Computed values

With r2SCAN+D3(BJ)-ATM, we obtain for the (100) surface plane of rubidium trichlorostannate (P2₁/m) (22.0 Å film) an electron affinity of 2.57 eV.
Calculations on the (010) surface plane of BaO₆Cl₂ (Fdd2) (10.0 Å film) with HSE06 yield an electron affinity of 1.04 eV.
Calculations on the (010) surface plane of CdZn₃S₃Se (Cm) (9.8 Å film) with N12-SX yield an electron affinity of 3.21 eV.
Calculations on a thin (100)-oriented layer of YInGaN₃ (about 11 Å thick (on the ordered crystal's own axes), with P for the outermost N) with AM05 yield an electron affinity of 5.34 eV.
With HSE06, we obtain for the (010) surface plane of MgCuInTe₃ (Cm) (6.6 Å film) an electron affinity of 3.86 eV.
With HSEsol, we obtain for the (100) surface of GaAl2N3 (C2/m) (18.5 Å film) an electron affinity of 2.22 eV.
With r²SCAN, we obtain for a thin (001)-oriented layer of RbNaCdO₂ (about 7 Å thick (on the ordered crystal's own axes), with K for the outermost Rb) an electron affinity of 2.28 eV.
Calculations on the (010) surface plane of strontium zincate (Pna2₁) (10.8 Å film) with r²SCAN yield an electron affinity of 1.69 eV.
Calculations on the (11-20) surface of Y2PdAs2 (P63mc) (4.2 Å film) with r²SCAN yield an electron affinity of 3.54 eV.
With PBEsol, we obtain for the (11-20) surface of NaO (P63/mmc) (9.2 Å film) an electron affinity of 1.58 eV.
With vdW-DF-C09, we obtain for the (010) surface plane of LiC₂HO₂ (P1̄) (9.4 Å film) an electron affinity of 3.27 eV.
Calculations on the (010) surface plane of Ag₂SnSe₃ (Fdd2) (12.8 Å film) with MS0 yield an electron affinity of 4.79 eV.
Calculations on the (110) surface plane of indium orthoarsenate (I4₁/amd) (9.7 Å film) with HSE06 yield an electron affinity of 5.41 eV.
With HSEsol+SOC, we obtain for the (110) surface of SrCa3Ge2 (Pmc21) (8.5 Å film) an electron affinity of 2.17 eV.
Calculations on a thin (112̄0)-oriented layer of lithium bromide (about 8 Å thick, with I for the outermost Br) with PBEsol+D3(BJ) yield an electron affinity of 2.24 eV.
Calculations on the (100) surface plane of CaAl₂Se₄ (I422) (3.7 Å film) with HSE06 yield an electron affinity of 2.83 eV.
Calculations on a 2D form of SbSe₂ (C2/m) (2 layers) with HSE12 yield an electron affinity of 3.83 eV.
Calculations on the (010) surface plane of Mo₂N₃ (Cm) (12.8 Å film) with HSE06 yield an electron affinity of 4.06 eV.
With PBEsol, we obtain for the (010) surface plane of K₂CdSbH (P2₁/m) (9.6 Å film) an electron affinity of 2.03 eV.
With PBEsol, we obtain for the (010) surface plane of BaAg₂HfSe₄ (I222) (11.4 Å film) an electron affinity of 4.16 eV.
Calculations on the (010) surface plane of Ag₂SnTe₃ (Fdd2) (13.5 Å film) with PBEsol yield an electron affinity of 4.64 eV.
With PBEsol, we obtain for the (101̄0) surface plane of In₂Ga₄As₃Sb₃ (P31m) (19.1 Å film) an electron affinity of 4.25 eV.
With AM05, we obtain for the (001) surface plane of GeSiO₄ (P2₁/c) (9.4 Å film) an electron affinity of 4.32 eV.
With SCAN, we obtain for a sheet of AuGaTe2 (Ibam) (1 layer) an electron affinity of 4.14 eV.
Calculations on the (111) surface plane of antifluorite dipotassium polonide (19.1 Å film) with r2SCAN+D4 yield an electron affinity of 1.59 eV.
With HSE06+D3(BJ), we obtain for a sheet of Th2S2SeH2 (R-3m) (2 layers) an electron affinity of 4.23 eV.
With HSE06, we obtain for the (112̄0) surface plane of In₃GaP₂Sb₂ (R3m) (8.6 Å film) an electron affinity of 3.63 eV.
With r²SCAN, we obtain for oxygen incorporated on the nitrogen sublattice (O_N) in a sheet of AlB₂N₃ (16.7% O) (remark: doubtful) an electron affinity of 2.66 eV.
With r2SCAN+rVV10, we obtain for a 2D form of boron monoselenide (R3̄m) (2 layers) an electron affinity of 2.83 eV.
With HSE06, we obtain for the (010) surface plane of CdHgS₂ (Pmc2₁) (7.2 Å film) an electron affinity of 4.45 eV.
With optPBE-vdW, we obtain for a 2D form of SiSbTe₃ (R3̄) (2 layers) an electron affinity of 4.29 eV.
Calculations on the (110) surface plane of CsSnSb (C2/m) (8.4 Å film) with vdW-DF3-opt1 yield an electron affinity of 3.33 eV.